{"formula": "RuRhSb₂", "sg": "P2₁/m", "case": "element: Sb", "xc": "r2SCAN, harmonic", "one-dimensional root-mean-square displacement of antimony at 298 K from r2SCAN [Å]": 0.065}